Computed values

[the study of adsorption in HSE06 (starting from r²SCAN's structures)] FeSn(BO3)2 (R-3), (10-14) surface, slab: large: adsorption energy of OH by HSE06 = 0.47 eV
[the study of adsorption in HSE06 (starting from r²SCAN's structures)] NbO (niobium monoxide) (Pm-3m), (100) slab, slab: large: adsorption energy of OH by HSE06 = -1.46 eV
[the study of adsorption in HSE06 (starting from r²SCAN's structures)] (11-1)-oriented wolframite-type scandium tantalate surface (P2/c), slab: large: adsorption energy of OH by HSE06 = 1.86 eV
[the study of adsorption in HSE06 (starting from r²SCAN's structures)] (001)-oriented Ba2VO4 surface (P21/c): adsorption energy of OH by HSE06 = -1.18 eV
[the study of adsorption in HSE06 (starting from r²SCAN's structures)] GaTaO4 (gallium tantalate) (C2/m), (001) slab: adsorption energy of OH by HSE06 = 2.08 eV
[the study of adsorption in HSE06 (starting from r²SCAN's structures)] (001)-oriented NiVO4 surface (C2/m): adsorption energy of OH by HSE06 = 2.52 eV
[the study of adsorption in HSE06 (starting from r²SCAN's structures)] (100)-oriented orthorhombic yttrium tungstate surface (Pbcn): adsorption energy of OH by HSE06 = 2.24 eV
[the study of adsorption in HSE06 (starting from r²SCAN's structures)] (0001)-oriented NiZrO3 surface (R-3): adsorption energy of OH by HSE06 = 1.90 eV
[the study of adsorption in HSE06 (starting from r²SCAN's structures)] (111)-oriented Zr5TaC6 surface (C2/m): adsorption energy of OH by HSE06 = -1.366 eV
[the study of adsorption in HSE06 (starting from r²SCAN's structures)] (100)-oriented Y2Mo4O15 surface (P21/c): adsorption energy of OH by HSE06 = 2.13 eV
[the study of adsorption in HSE06 (starting from r²SCAN's structures)] wolframite-type ScNbO4 (P2/c), (010) surface: adsorption energy of OH by HSE06 = 2.17 eV
[the study of adsorption in HSE06 (starting from r²SCAN's structures)] (101)-oriented ZnTiNb2O8 surface (P2): adsorption energy of OH by HSE06 = 0.65 eV